Simulation summary

diffusion of Sb along the Σ11 (113)[1-10] symmetric tilt GB in fcc Rh by r²SCAN (remark: this method missed its lab check) => vacancy-mediated migration barrier of substitutional Sb on Rh sites along [1-10], as an Sb–vacancy pair 1.21 eV, vacancy-mediated migration barrier of substitutional Sb on Rh sites along [33-2], as an Sb–vacancy pair 2.05 eV